Simulation summary

Task: estimate the AM05 result for cubic K<sub>4</sub>I<sub>3</sub>Cl (Pm-3m).
Answer: volume 42.8 Å³ per atom